DFT results

## Cd6HgS5Se2 in R3m, neutral vacant cadmium site (Va_Cd) (site 6 of 6), 42-atom simulation cell, with respect to the elemental phases
r2SCAN+SOC results
remark: doubtful: it includes the strain energy of another functional's geometry
formation energy: 4.43 eV

## YSeF in Pnma, neutral hydrogen at an interstitial site (H_i), 24-atom simulation cell, with respect to the elemental phases
DFT (r2SCAN) results
remark: doubtful: it includes the strain energy of another functional's geometry
formation energy: 2.13 eV